First-principles data

With DFT (LDA), we obtain for Nb substituting for In in zinc-blende InAs (space group F-43m) (25% Nb) a theoretical maximum gap around the Fermi energy of 0.461 eV and a theoretical highest occupied to lowest unoccupied eigenvalue gap of 0.000 eV. Experiment gives undoped InAs (F-43m) a band gap of 0.35 eV (298 K).
Calculations on the (111) surface of Rb₂PdF₆ (space group Fm3̄m, #225) (9.9 Å film) with DFT-HSE06 yield a mean nearest-neighbour distance of 2.152 angstrom, an extent of the slab's atomic coordinates along the surface normal of 7.248 angstrom and a shortest interatomic distance of 1.900 angstrom.
Calculations on the (010) surface of Pt5Al (space group Cmmm) (17.5 Å film) with DFT-r2SCAN yield an E_vac − EF of 5.42 eV.
With PET-OMat-S (machine-learned potential), we obtain for V3Cr3Ge2 (space group R32) a C44 of 106.7 GPa, a Poisson's ratio (Hill) of 0.276, a longitudinal wave speed cL in a polycrystal of 6.816 km/s, a polycrystalline shear wave velocity of 3.794 km/s and a Debye characteristic temperature from elastic data of 539.3 K.
Calculations on the (110) surface of TiNbMoZn (space group P4mm) (6.9 Å film) with BEEF-vdW yield a DOS within ~0.2 eV of EF of 0.979 states/eV per atom.
With WC, we obtain for Ti₂FeCoSb₂ (space group I4̄2d, #122) a theoretical band gap of 0.00 eV.
Calculations on Hf₄ZnGaN₂ (space group P6̄m2, #187) with DFT-HSE06 yield a DOS within ~0.4 eV of EF of 0.241 states/eV per atom.
With DFT-HSE06, we obtain for the (010) surface of CuMnBiSe₃ (space group P2₁/m, #11) (7.9 Å film) (remark: not the ground state) a specific surface energy of 0.14 J/m².